Calculated properties

Within PBEsol, ZnMoO4 (I4_1/a, no. 88) (at p = 8 GPa) is found to have a wavenumber of the lowest-lying optical phonon at the Brillouin zone centre (negative if imaginary) of -63.93 cm^-1. Within HSE06, Cs2SeI4 (I4/mmm, no. 139) (+2.4% equibiaxial strain in (001), other strain components zero) is found to have a wavenumber of the lowest-lying optical phonon at the Brillouin zone centre (negative if imaginary) of 19.73 cm^-1. Nb2TiSiC4 (P3m1, no. 156) (uniaxial strain ε = +2.4% along [11-20]) was studied in r2SCAN, where its wavenumber of the lowest-lying optical phonon at the Brillouin zone centre (negative if imaginary) equals 91.80 cm^-1. Within SevenNet-0 (machine-learned potential), KHBr2 (R-3m, no. 166) (cell parameters taken from KHCl2) is found to have a wavenumber of the lowest-lying optical phonon at the Brillouin zone centre (negative if imaginary) of 79.01 cm^-1.